Computed values

Compound & Space group & Case & Theory & Remark & Result \\
\hline
amorphous Al3O3N & - & reaction Al-O + H2 → Al-H + H-O of one molecule with one Al-O bond, at one 1.9 Å bond picked for a low transition state, with the attacked Al bonded to 5 O, and the leaving O to 3 Al at angles of 122° and 145° to the bond & r2SCAN+rVV10 & this method missed its lab check on reaction energies; a learned potential made the glass; the search is unsure in glasses with a metal; the molecule falls apart with no barrier & ΔG of reaction at 25 °C, 1 bar per gas 1.59 eV; ΔG of reaction at 400 °C, 1 bar per gas 2.12 eV; ΔG of reaction at 900 °C, 1 bar per gas 2.85 eV \\
pristine CoSi2(111) terminated by a complete Si–Co–Si triple layer & - & Cl atom (bonded to Mo, and to Si of the surface; one of 2 alike) of intact adsorbed MoOCl4, coverage 0.91 per nm² & r2SCAN on r2SCAN+rVV10 geometries & partly dissociated, with a bond stretched by over 18%; at best metastable, as a reacted form is lower & ground-state partial charge on Cl from Bader analysis -0.66 e; Q_Bader of Cl (final state, incl. core-hole charge) -0.07 e; number of electrons gained by the adsorbate on core-hole formation from Bader analysis, which overestimates the charge transfer 0.57; spread of initial-state Cl 2p3/2 binding-energy shifts over like sites (maximum minus minimum) 0.13 eV \\
hydrogen-terminated 4H-SiC(000-1) with one C-H bond per top-layer C atom & - & etch step (*Si)CH3 + H(g) → *Si• + CH4(g) (H• breaking the last C-Si back bond, from the C side; once the site has reacted with 2 H2), 0.98 nm² cell & r2SCAN+rVV10 & may include the relief of strain in an etched pit; on the hexagonally stacked one of this polytype's two terraces & zero-point vibrational energy (ZPVE) correction to the reaction energy, with reactants and products at infinite separation 0.15 eV \\
W & Im-3m, cubic & random distribution of In on the W sublattice, 12.0 per 100 lattice sites & LDA on PBEsol geometries & - & Fermi-level DOS per atom 0.48 states/(eV atom) \\